Calculated properties

When sulvanite Cu₃NbS₄ [P4̄3m] (start: r²SCAN, carriers: holes) is calculated with G₀W₀@r2SCAN, with spin-orbit coupling where it matters, at 300 K, the G0W0 hole density-of-states effective mass is 1.26 mₑ.

When hexagonal ordered GaTe₀.₅Se₀.₅ [P6₃mc] (start: r²SCAN, carriers: holes) is calculated with G₀W₀@r2SCAN, with spin-orbit coupling where it matters, at 300 K, the G0W0 hole density-of-states effective mass is 0.38 mₑ.